formula & space group & system & theory & calculated band-gap energy [eV] \\
\hline
Ti5Ga & Cmmm & +3% uniaxial strain along [001] & hybrid DFT (HSE06) & 0.00 \\